- orthorhombic BaIrAl₃ intermetallic in No. 74: r2SCAN mean interband ε2 from 800 to 2500 nm 18
- monoclinic strontium manganese oxide Sr₇Mn₄O₁₃ in No. 14: r²SCAN+U magnetic moment 0.00 μB/atom
- monoclinic ordered Hf₀.₂₅Zr₀.₇₅Si in No. 6: r2SCAN mean Bader basin volume (Hf) 15.1 Å³, mean Bader basin volume (Zr) 14.9 Å³, mean Bader basin volume (Si) 20.0 Å³
- monoclinic LaNiTeO₆ in No. 5: r²SCAN+U effective density of valence states at 300 K 2.1e+20 per cm³, distance to the next valence band of its spin 0.79 eV, distance to the valence top of the other spin 0.66 eV